Relaxed structures from a DFT study of randomly placed Cu atoms on Ni sites in NiSi (Pnma); 6.2 per 100 lattice sites, or 12% of the Ni sites

They can include metastable forms, forms that only their symmetry keeps from distorting, and reference structures, such as a clean host or a free molecule. Many lattices were held, and may come from another functional. Learned potentials proposed many of the starting structures, and made any amorphous part.

A periodic cell (12 Cu, 84 Ni and 96 Si atoms), relaxed in PBEsol with the lattice free:
192
Lattice="-0.0014 6.8167 -11.0152 -10.178 -6.8159 -5.5084 -10.1751 6.8144 5.5047" pbc="T T T"
Ni -10.247 -0.881 -14.789
Si -11.821 0.856 -14.254
Si -13.572 2.559 -13.233
Si -8.564 2.565 -13.222
Ni -10.137 0.856 -12.745
Ni -15.211 4.234 -12.747
Ni -5.042 4.249 -12.731
Ni -10.134 4.272 -12.739
Ni -12.668 0.84 -12.044
Ni -7.589 0.85 -12.046
Ni -12.66 4.281 -12.04
Ni -7.583 4.264 -12.037
Si -11.086 -0.846 -11.508
Si -11.08 2.56 -11.511
Si -5.996 2.55 -11.499
Si -16.136 5.903 -11.488
Si -11.082 5.968 -11.5
Si -6.003 5.963 -11.513
Si -9.29 -2.519 -10.514
Si -14.362 0.854 -10.536
Si -9.275 0.86 -10.527
Si -14.338 4.247 -10.532
Si -9.275 4.255 -10.529
Si -4.193 4.266 -10.519
Ni -12.78 -0.836 -9.996
Ni -7.685 -0.841 -9.978
Ni -12.766 2.545 -9.998
Ni -7.686 2.553 -9.989
Ni -17.864 5.998 -9.997
Ni -12.771 5.981 -9.987
Ni -7.688 5.951 -9.997
Ni -2.588 5.965 -9.983
Cu -10.259 -4.279 -9.254
Ni -10.226 -0.839 -9.291
Ni -15.305 2.56 -9.298
Ni -10.228 2.559 -9.297
Ni -5.154 2.559 -9.296
Ni -15.307 5.932 -9.278
Ni -10.222 5.951 -9.291
Ni -5.146 5.961 -9.29
Si -11.805 0.85 -8.754
Si -16.928 4.258 -8.847
Si -11.825 4.256 -8.768
Si -6.732 4.257 -8.761
Si -11.847 -2.496 -8.742
Si -6.728 0.863 -8.74
Si -1.644 4.262 -8.737
Si -16.875 7.643 -8.72
Si -11.785 7.64 -8.727
Si -6.762 7.615 -8.737
Si -13.638 -0.848 -7.767
Si -8.537 -0.839 -7.766
Si -13.585 2.515 -7.799
Si -8.543 2.554 -7.776
Si -3.48 2.599 -7.797
Si -8.54 5.947 -7.777
Si -18.726 5.996 -7.8
Si -13.585 5.994 -7.785
Si -3.459 5.965 -7.771
Si -8.52 9.361 -7.777
Si -13.653 9.372 -7.73
Ni -10.133 4.248 -7.25
Cu -15.22 4.253 -7.252
Ni -10.13 -2.531 -7.243
Ni -15.204 0.87 -7.243
Ni -10.124 0.853 -7.233
Ni -5.02 0.854 -7.227
Ni -5.05 4.27 -7.234
Ni -15.195 7.663 -7.231
Ni -10.109 7.671 -7.231
Ni -5.04 7.669 -7.237
Ni -10.111 11.051 -7.241
Ni -12.701 4.247 -6.553
Ni -12.66 -2.562 -6.544
Ni -7.579 -2.55 -6.53
Ni -12.667 0.84 -6.537
Ni -7.585 0.859 -6.537
Cu -17.719 4.257 -6.522
Ni -7.57 4.255 -6.549
Ni -2.506 4.265 -6.539
Ni -12.664 7.682 -6.529
Ni -7.575 7.653 -6.545
Ni -12.675 11.091 -6.531
Ni -7.579 11.076 -6.53
Si -11.111 5.953 -6.071
Si -11.033 -4.201 -5.961
Si -11.083 -0.836 -5.995
Si -6.006 -0.83 -6
Si -11.096 2.552 -6.013
Si -5.989 2.555 -6.008
Si -5.995 5.967 -5.996
Si -11.083 9.373 -5.999
Si -5.989 9.36 -6
Si -11.047 12.721 -5.982
Si -16.143 2.487 -5.938
Si -16.148 6.041 -5.948
Si -14.34 -2.532 -5.051
Si -9.261 4.218 -5.074
Si -9.362 -5.994 -4.981
Si -9.297 -2.494 -5.028
Si -14.345 0.842 -5.004
Si -9.269 0.859 -5.017
Si -4.223 0.857 -4.977
Si -14.334 4.263 -4.968
Si -4.19 4.27 -5.02
Si -14.342 7.68 -5.008
Si -9.26 7.686 -5.048
Si -9.264 11.061 -5.014
Ni -12.773 -4.26 -4.468
Cu -7.69 -4.255 -4.505
Ni -12.766 -0.853 -4.481
Ni -7.682 -0.861 -4.471
Ni -12.778 2.528 -4.486
Ni -17.876 2.568 -4.469
Ni -7.674 2.55 -4.487
Ni -2.583 2.581 -4.481
Ni -12.742 5.956 -4.482
Ni -7.705 5.963 -4.489
Ni -12.778 9.403 -4.492
Ni -7.682 9.354 -4.501
Ni -10.208 -4.234 -3.778
Ni -15.313 -0.874 -3.784
Ni -10.232 -0.831 -3.776
Ni -5.153 -0.843 -3.776
Ni -15.321 2.56 -3.77
Ni -10.239 2.567 -3.803
Ni -5.15 2.567 -3.785
Cu -10.254 5.941 -3.768
Ni -15.32 5.98 -3.783
Ni -5.133 5.977 -3.787
Ni -10.234 9.364 -3.792
Si -16.894 0.844 -3.293
Si -6.709 4.27 -3.304
Si -11.846 7.712 -3.286
Si -6.71 7.665 -3.268
Si -11.816 -2.549 -3.243
Si -6.72 -2.529 -3.206
Si -11.818 0.849 -3.241
Si -6.728 0.85 -3.242
Si -1.719 0.855 -3.238
Si -11.853 4.203 -3.23
Si -16.912 4.274 -3.237
Si -13.628 -0.858 -2.269
Si -8.542 -0.851 -2.256
Si -3.471 -0.888 -2.279
Si -13.641 2.538 -2.263
Si -8.556 2.516 -2.309
Si -3.471 2.604 -2.295
Si -13.621 5.939 -2.302
Si -8.51 5.99 -2.273
Si -8.547 9.339 -2.307
Si -18.697 2.587 -2.25
Ni -15.24 0.827 -1.727
Ni -10.129 0.832 -1.735
Ni -5.016 0.835 -1.732
Ni -10.101 4.245 -1.742
Ni -15.209 4.293 -1.745
Ni -5.068 4.27 -1.72
Ni -10.166 7.661 -1.737
Ni -10.1 11.093 -1.733
Ni -7.565 7.675 -1.052
Ni -12.685 0.847 -1.033
Cu -17.742 0.856 -0.978
Ni -7.586 0.864 -1.035
Cu -2.465 0.868 -0.982
Ni -12.684 4.248 -1.033
Cu -7.554 4.242 -1.001
Cu -12.665 7.671 -0.988
Si -11.043 2.54 -0.533
Si -5.961 2.505 -0.509
Si -16.087 2.597 -0.521
Si -11.073 5.905 -0.524
Si -5.957 6.01 -0.475
Si -11.071 9.426 -0.529
Si -9.253 7.676 0.406
Si -14.413 0.799 0.468
Si -9.267 0.843 0.488
Si -4.203 0.819 0.509
Si -9.292 4.217 0.504
Si -14.398 4.307 0.475
Cu -12.799 2.53 0.98
Ni -7.652 2.541 1.04
Ni -12.753 5.926 1.039
Ni -7.698 5.961 1.016
Ni -10.232 2.541 1.72
Ni -15.312 2.552 1.705
Cu -5.148 2.564 1.776
Cu -10.25 5.997 1.755
Si -11.83 4.219 2.309
Si -6.76 4.294 2.281
Si -8.519 5.946 3.257
Ni -10.144 7.671 3.808

A periodic cell (12 Cu, 84 Ni and 96 Si atoms), relaxed in PBEsol with the lattice free:
192
Lattice="-0.0006 -0.0002 -11.0494 -10.3113 -10.0735 -0.0006 -10.3116 10.0738 -0.0003" pbc="T T T"
Si -14.544 -5.868 -10.558
Si -9.37 -5.846 -10.6
Si -14.519 -2.538 -10.578
Si -9.382 -2.526 -10.573
Si -4.211 -2.5 -10.602
Si -19.688 0.806 -10.61
Si -9.435 0.8 -10.61
Si -4.23 0.832 -10.57
Si -14.519 0.873 -10.603
Si -14.527 4.167 -10.6
Si -9.445 4.242 -10.597
Si -9.379 7.565 -10.559
Cu -7.797 2.513 -10.075
Ni -7.805 -7.563 -10.019
Ni -12.935 -4.191 -10.028
Ni -7.755 -4.201 -10.012
Ni -18.081 -0.837 -9.992
Ni -12.951 -0.848 -10.022
Ni -7.792 -0.806 -10.045
Ni -2.626 -0.846 -10.024
Ni -12.922 2.54 -10.031
Ni -2.613 2.51 -10.008
Ni -12.95 5.872 -10.007
Ni -7.809 5.854 -10.01
Cu -10.372 -7.565 -9.291
Ni -15.523 -4.168 -9.313
Ni -10.375 -4.203 -9.33
Cu -5.219 -4.206 -9.281
Ni -5.191 -0.858 -9.324
Cu -15.531 -0.83 -9.276
Ni -10.377 -0.85 -9.332
Ni -15.515 2.511 -9.326
Ni -10.352 2.514 -9.344
Ni -5.2 2.512 -9.329
Ni -10.382 5.89 -9.318
Ni -10.356 9.25 -9.318
Si -12.008 -5.844 -8.76
Si -11.973 -2.521 -8.765
Si -6.829 -2.471 -8.796
Si -12.015 0.844 -8.815
Si -11.966 4.198 -8.757
Si -6.771 4.217 -8.777
Si -11.973 7.561 -8.766
Si -6.846 -5.926 -8.748
Si -17.17 -2.56 -8.736
Si -6.776 0.811 -8.748
Si -1.687 0.797 -8.748
Si -17.16 0.882 -8.739
Si -8.691 -4.229 -7.855
Si -8.637 -0.848 -7.873
Si -8.626 -7.553 -7.753
Si -13.83 -4.188 -7.82
Si -3.494 -0.855 -7.811
Si -18.967 -0.839 -7.801
Si -13.756 -0.837 -7.772
Si -13.805 2.512 -7.823
Si -8.638 2.54 -7.837
Si -3.485 2.523 -7.82
Si -13.78 5.878 -7.774
Si -8.71 5.907 -7.821
Ni -10.267 -9.228 -7.25
Ni -10.277 -5.917 -7.273
Ni -15.419 -2.483 -7.264
Ni -10.253 -2.485 -7.262
Ni -5.124 -2.504 -7.252
Ni -15.422 0.836 -7.256
Cu -10.263 0.841 -7.295
Ni -5.076 0.833 -7.269
Ni -15.413 4.161 -7.276
Ni -10.253 4.167 -7.254
Ni -5.111 4.194 -7.253
Ni -10.274 7.592 -7.26
Ni -12.838 -5.857 -6.563
Ni -12.839 -2.552 -6.552
Ni -7.699 0.835 -6.576
Ni -2.515 0.837 -6.56
Ni -12.822 0.856 -6.558
Ni -7.686 -5.831 -6.545
Ni -18.005 -2.536 -6.547
Cu -7.677 -2.547 -6.517
Ni -17.998 0.83 -6.542
Ni -12.845 4.199 -6.549
Cu -7.668 4.227 -6.501
Ni -12.841 7.553 -6.546
Si -11.26 -7.566 -5.991
Si -11.162 -4.201 -6.049
Si -5.98 -4.24 -6.017
Si -16.342 -4.148 -5.985
Si -11.265 -0.857 -5.973
Si -16.408 -0.831 -5.999
Si -6.06 -0.789 -5.985
Si -0.922 -0.832 -5.987
Si -16.409 2.508 -6.004
Si -11.247 2.546 -5.958
Si -6.06 2.468 -6.019
Si -11.186 5.878 -6.047
Si -14.571 -5.896 -5.096
Si -9.433 -5.926 -5.069
Si -14.578 -2.471 -5.067
Si -4.282 -2.468 -5.065
Si -14.533 0.839 -5.06
Si -4.185 0.817 -5.063
Si -14.584 4.139 -5.063
Si -9.478 -2.475 -5.018
Si -19.694 0.843 -5.045
Si -9.343 0.845 -5.012
Si -9.438 4.193 -4.994
Si -9.399 7.564 -5.045
Ni -7.786 -7.53 -4.495
Cu -12.931 -4.196 -4.539
Cu -7.787 -4.203 -4.518
Ni -12.951 -0.856 -4.491
Ni -7.785 -0.888 -4.496
Ni -2.62 -0.868 -4.488
Ni -18.103 -0.834 -4.499
Ni -12.95 2.539 -4.483
Ni -7.755 2.537 -4.478
Ni -2.64 2.538 -4.472
Cu -12.953 5.885 -4.532
Ni -7.787 5.874 -4.501
Ni -10.366 -7.582 -3.788
Ni -15.494 -4.202 -3.808
Ni -10.352 -4.217 -3.807
Ni -5.191 -4.2 -3.809
Ni -15.519 -0.822 -3.793
Ni -10.37 -0.793 -3.779
Ni -5.205 -0.803 -3.786
Ni -15.514 2.483 -3.792
Ni -10.359 2.491 -3.778
Ni -10.374 5.895 -3.796
Ni -10.352 9.25 -3.79
Cu -5.223 2.502 -3.737
Si -17.164 -2.516 -3.283
Si -11.947 -5.908 -3.2
Si -6.781 -5.913 -3.208
Si -11.934 -2.491 -3.218
Si -6.781 -2.5 -3.199
Si -17.131 0.843 -3.248
Si -6.863 0.791 -3.218
Si -1.667 0.831 -3.238
Si -11.985 0.851 -3.244
Si -11.942 4.176 -3.217
Si -6.836 4.25 -3.209
Si -11.935 7.585 -3.206
Si -8.656 -7.558 -2.297
Si -13.783 -4.236 -2.277
Si -18.958 -0.837 -2.286
Si -13.78 -0.791 -2.305
Si -8.662 -0.842 -2.278
Si -3.498 -0.842 -2.286
Si -13.823 2.515 -2.277
Si -8.65 2.517 -2.292
Si -13.823 5.874 -2.254
Si -8.663 5.884 -2.286
Si -8.67 -4.204 -2.242
Si -3.465 2.514 -2.224
Cu -15.411 -2.519 -1.78
Ni -10.259 -9.243 -1.737
Ni -10.248 -5.886 -1.729
Ni -10.253 -2.514 -1.727
Ni -5.09 -2.511 -1.729
Ni -15.424 0.826 -1.731
Ni -10.268 0.838 -1.737
Ni -5.108 0.829 -1.731
Ni -15.406 4.189 -1.728
Ni -10.252 4.207 -1.737
Ni -5.104 4.221 -1.729
Ni -10.247 7.561 -1.715
Ni -12.846 -2.512 -1.054
Ni -12.831 -5.876 -1.004
Ni -7.67 -5.896 -1.03
Ni -17.993 -2.522 -1.036
Ni -7.682 -2.511 -1.026
Ni -2.527 0.816 -1.023
Ni -17.994 0.852 -1.042
Ni -12.824 0.853 -1.034
Ni -7.685 0.851 -1.034
Ni -12.828 4.196 -1.038
Ni -7.698 4.186 -1.025
Ni -12.827 7.555 -1.034
Si -11.251 -7.567 -0.514
Si -11.23 -4.194 -0.487
Si -6.091 -4.199 -0.519
Si -16.428 -0.816 -0.48
Si -11.247 -0.848 -0.489
Si -6.079 -0.836 -0.476
Si -0.917 -0.842 -0.471
Si -16.393 2.509 -0.474
Si -11.219 2.525 -0.49
Si -6.028 2.522 -0.514
Si -11.244 5.886 -0.48
Si -6.109 5.849 -0.441

A periodic cell (12 Cu, 84 Ni and 96 Si atoms), relaxed in PBEsol with the lattice free:
192
Lattice="5.0992 0.003 -10.9956 10.2043 6.8119 5.4986 5.1042 -13.6322 0.0057" pbc="T T T"
Si 5.997 -2.613 -10.461
Ni 7.61 -7.678 -9.963
Ni 7.607 -4.26 -9.959
Cu 7.593 -0.847 -10.009
Ni 10.153 -7.666 -9.266
Ni 10.145 -4.262 -9.276
Ni 5.082 -0.844 -9.25
Ni 10.146 -11.052 -9.246
Si 8.56 -9.359 -8.714
Si 13.658 -9.363 -8.732
Si 8.559 -5.971 -8.733
Si 8.564 -2.603 -8.691
Si 8.566 0.893 -8.707
Si 11.88 -11.021 -7.76
Si 6.748 -7.663 -7.752
Si 11.835 -4.286 -7.789
Si 11.808 -0.819 -7.787
Si 11.838 -7.666 -7.743
Si 6.742 -4.275 -7.732
Si 6.771 -0.891 -7.711
Cu 5.162 0.868 -7.256
Ni 10.258 -9.372 -7.207
Ni 15.365 -9.371 -7.218
Ni 10.254 -5.976 -7.225
Ni 15.367 -5.963 -7.228
Ni 5.156 -2.555 -7.209
Ni 10.278 -2.555 -7.21
Ni 10.242 0.85 -7.213
Ni 7.692 -9.357 -6.512
Ni 12.813 -9.353 -6.509
Ni 7.706 -5.976 -6.516
Ni 12.819 -5.942 -6.524
Ni 7.704 -2.576 -6.5
Cu 12.83 -2.552 -6.487
Ni 12.79 0.843 -6.519
Ni 7.679 0.865 -6.525
Cu 12.854 4.276 -6.493
Si 9.278 -11.027 -5.954
Si 9.293 -7.671 -5.98
Si 14.394 -7.662 -6.02
Si 9.284 -4.27 -6.029
Si 14.439 -4.292 -5.959
Si 4.174 -0.879 -5.969
Si 9.293 -0.852 -5.986
Si 14.437 -0.799 -5.956
Si 9.289 2.558 -5.992
Si 14.42 2.457 -5.912
Si 14.49 5.979 -5.907
Si 5.993 -9.364 -5.002
Si 11.118 -9.353 -4.992
Si 6.018 -5.962 -5.005
Si 11.133 -5.998 -5.037
Si 16.205 -5.946 -4.984
Si 6.006 -2.572 -4.989
Si 11.08 -2.531 -4.991
Si 16.203 -2.547 -5.001
Si 11.1 0.849 -4.994
Si 16.25 0.84 -4.978
Si 6.005 0.854 -4.966
Si 11.085 4.228 -5.005
Ni 7.584 -11.064 -4.464
Ni 7.592 -7.682 -4.473
Ni 12.738 -7.665 -4.46
Ni 7.625 -4.27 -4.459
Ni 12.691 -4.241 -4.471
Ni 17.809 -4.238 -4.475
Ni 12.705 -0.851 -4.472
Ni 2.49 -0.846 -4.47
Ni 7.585 -0.849 -4.495
Ni 12.695 2.545 -4.459
Ni 7.593 2.556 -4.485
Ni 17.809 -7.698 -4.449
Ni 10.133 -11.063 -3.775
Ni 5.057 -7.653 -3.769
Ni 10.157 -7.646 -3.774
Ni 5.053 -4.274 -3.771
Ni 15.262 -4.258 -3.762
Ni 5.018 -0.858 -3.78
Ni 10.145 -0.857 -3.767
Ni 15.256 -0.849 -3.76
Ni 10.149 2.562 -3.765
Cu 15.249 -7.669 -3.709
Cu 10.129 -4.284 -3.73
Ni 15.248 2.528 -3.736
Si 18.72 -5.959 -3.269
Si 3.446 -2.572 -3.255
Si 8.572 0.848 -3.297
Si 8.555 -9.363 -3.243
Si 13.634 -9.411 -3.219
Si 8.508 -6.014 -3.221
Si 13.625 -5.919 -3.222
Si 8.516 -2.519 -3.233
Si 13.666 -2.548 -3.238
Si 13.657 0.838 -3.219
Si 3.45 0.869 -3.246
Si 13.663 4.241 -3.211
Si 6.74 -11.07 -2.26
Si 11.859 -7.67 -2.261
Si 6.756 -4.262 -2.259
Si 6.705 -0.878 -2.299
Si 1.683 -0.81 -2.268
Si 11.842 -0.846 -2.257
Si 6.714 2.588 -2.297
Si 6.741 -7.674 -2.249
Si 17.024 -7.671 -2.192
Si 16.953 -4.251 -2.245
Si 11.893 -4.249 -2.225
Si 11.836 2.539 -2.245
Ni 5.173 -9.355 -1.719
Ni 10.247 -9.352 -1.736
Ni 5.161 -5.962 -1.716
Ni 10.251 -5.963 -1.742
Ni 15.364 -5.984 -1.729
Ni 5.144 -2.595 -1.742
Ni 10.25 -2.573 -1.743
Ni 15.361 -2.544 -1.727
Ni 10.226 0.838 -1.724
Ni 15.36 0.837 -1.713
Ni 5.161 0.864 -1.734
Ni 10.267 4.291 -1.732
Ni 7.703 -9.383 -1.023
Ni 12.805 -9.395 -1.019
Ni 7.695 -5.966 -1.017
Ni 12.818 -5.967 -1.016
Ni 17.931 -5.94 -1.017
Ni 2.575 -2.562 -1.041
Ni 7.692 -2.527 -1.024
Ni 12.822 -2.538 -1.03
Ni 12.804 0.845 -1.018
Ni 2.604 0.872 -1.021
Cu 7.697 0.853 -1.006
Ni 12.815 4.222 -1.008
Si 4.221 -0.875 -0.564
Si 9.306 -11.063 -0.498
Si 4.21 -7.662 -0.48
Si 9.261 -7.665 -0.513
Si 14.411 -7.67 -0.484
Si 4.186 -4.269 -0.491
Si 9.265 -4.258 -0.541
Si 14.448 -4.261 -0.531
Si 9.315 -0.882 -0.477
Si 14.406 -0.849 -0.48
Si 14.413 2.537 -0.484
Si 9.381 2.593 -0.516
Si 11.078 -6.037 0.426
Si 11.102 -2.488 0.438
Si 5.99 -12.719 0.497
Si 6.021 -9.364 0.504
Si 11.066 -9.327 0.457
Si 6.009 -5.963 0.5
Si 16.215 -5.957 0.49
Si 5.994 -2.563 0.478
Si 5.895 0.805 0.51
Si 11.104 0.84 0.484
Si 11.126 4.252 0.494
Ni 7.612 -11.078 1.031
Ni 7.591 -7.679 1.026
Ni 12.705 -7.671 1
Ni 7.618 -4.253 1.027
Cu 12.681 -4.256 0.994
Ni 12.711 -0.861 1.03
Ni 7.581 -0.809 1.014
Cu 7.575 2.522 0.972
Ni 12.707 2.529 1.018
Ni 10.12 -7.659 1.719
Ni 15.285 -7.677 1.731
Cu 10.152 -4.262 1.734
Ni 15.239 -4.256 1.723
Ni 4.999 -0.892 1.721
Ni 10.158 -0.854 1.735
Ni 10.152 2.549 1.721
Ni 5.061 2.582 1.709
Si 13.711 -5.999 2.235
Si 8.534 -2.504 2.225
Si 8.561 4.275 2.192
Si 8.52 -5.997 2.27
Si 13.685 -2.523 2.293
Si 8.589 0.823 2.3
Si 13.678 0.833 2.26
Si 11.826 -7.671 3.17
Si 11.852 -0.861 3.247
Si 11.906 2.497 3.212
Si 11.849 -4.229 3.31
Si 6.715 2.533 3.259
Ni 15.355 -5.96 3.798
Ni 10.222 -2.547 3.786
Ni 10.287 0.858 3.778
Cu 10.273 4.217 3.751
Cu 12.85 -5.995 4.517
Ni 12.814 -2.546 4.492
Ni 12.824 0.83 4.483
Si 14.443 -4.202 5.037
